{"compound": "intermediate of the gas-phase oxidative addition IrCp + CH4 → IrH(CH3)Cp", "system": "triplet PES, product bonds already made and reactant bonds still in place", "method": "r²SCAN-D4//ωB97X-D3(BJ)", "remark": "not checked against measurements; strong spin-orbit coupling is left out", "enthalpy at 298 K relative to the separated reactants [kJ/mol]": -83.3}
{"compound": "clean monoclinic ZrO2(-111) surface", "system": "surface Zr atom (bonded to 6 O, and to O of the adsorbate; 1.3 Å below the adsorbate-free surface's top heavy atom; one of 3 alike) beside intact adsorbed Si(OEt)4, adsorbed at an areal density of 0.75/nm²", "method": "PBEsol ΔSCF on r²SCAN+rVV10 geometries", "remark": "its lab check passed, but had no case like this; less sure for a transition metal in a compound", "core-level Zr 3d5/2 binding-energy shift (relative to the substrate's own line) [eV]": 0.14}